Calculations on the $\mathrm{Vac_{Hf}}$[0] defect in Ni$_4$ZrHf$_2$Si$_4$ [C2/m] (33-atom cell, from the pure elements) with PBEsol yield an E$_f$ of 4.29 eV.
Calculations on the $\mathrm{Vac_{Si}}$[0] defect (5-fold site) in RhEuSi$_3$ [I4mm] (25-atom cell, from the pure elements) with r2SCAN (remark: doubtful: it includes the strain energy of another functional's geometry) yield an E$_f$ of 1.83 eV.